First-principles data

crystal	case	method	remark	Morse estimate of the anharmonic vibrational wave number [cm^-1]
hydroxylated α-cristobalite SiO2(101) (single silanols, 4.9 OH/nm²)	band of the O-H stretch of weakly hydrogen-bonded OH bonded to Si (the lower in wavenumber of 2 such; one mode per cell) at the reacting site before the step O-H* + HfCp(NMe2)3 → O-Hf(NMe2)3* + CpH, computational cell 1.6 nm² in area	r2SCAN+rVV10	such values missed their lab check in r2SCAN+rVV10; rough for a hydrogen-bonded group	3500
β-Si3N4(0001) with surface densities of 6.0 nm⁻² for NH2 and 6.0 nm⁻² for NH	band of the N-H stretch of weakly hydrogen-bonded NH bonded to two Si (one mode per cell) at the reacting site after the step N-H* + N-HfCl3* → (N)2HfCl2* + HCl (earlier: HfCl4 binds at N-H and loses Cl as HCl), computational cell 1.5 nm² in area	r2SCAN+rVV10	such values missed their lab check in r2SCAN+rVV10; the product may have lower forms; rough for a hydrogen-bonded group	3271